Computed values

zinc blende InP(110) surface [F$\bar{4}$3m], 16.9 Å thick layer
functional: MACE-MPA-0 (machine-learned potential)
surface energy: 0.6 J m-2
measured: surface energy 0.86 J/m² (single crystal, (110) face, indentation bend fracture)

zinc blende SnC(110) surface, H-passivated thin film, t = 7.1 Å
functional: GLLB-SC
computed E$_{g}$: 3.2 eV